amorphous InGaZnO4 quenched at 3 K/ps, Ga atom (bonded to 4 O; 3.53 Å from the defect) at interstitial H (charge -1; as H on metal; nearest metals Zn at 1.6 Å, Zn at 1.9 Å, In at 2.5 Å, Zn at 2.7 Å and In at 2.8 Å) / r2SCAN (remark: not checked against measurements; a learned potential made the glass; usually not the lowest form at this charge; includes a lasting rearrangement of the glass; without the cell's charged background, about 0.2 eV higher per unit of positive charge; with the core hole its sign may differ) / initial-state Ga 1s core-level shift (CLS) from the mean Ga binding energy in the defect-free film: -0.26 eV / initial-state Ga 1s core-level binding energy shift relative to the same atom in the defect-free structure: 0.00 eV